DFT results

- substitutional Cu on Co sites at the Σ11 (113)[1-10] STGB in fluorite CoSi2, 1.07 at/nm² of solute: DFT-PBEsol (remark: not checked against measurements; the solute's site lies off the boundary plane) segregation energy relative to the equivalent site in bulk CoSi2 (negative if bound), most stable site -0.04 eV
- β′-AgZn (Pm-3m), (110) top surface, current in that plane and perpendicular to [001], single crystal with fully diffuse surfaces: r2SCAN + a Boltzmann size-effect model (remark: not checked against measurements; its bulk resistivity comes from a calculation that missed its lab check) electrical resistivity as a 5 nm thin film at 295 K 11.9 μΩ·cm, electrical resistivity as a 10 nm thin film at 295 K 8.94 μΩ·cm, electrical resistivity as a 20 nm thin film at 295 K 7.19 μΩ·cm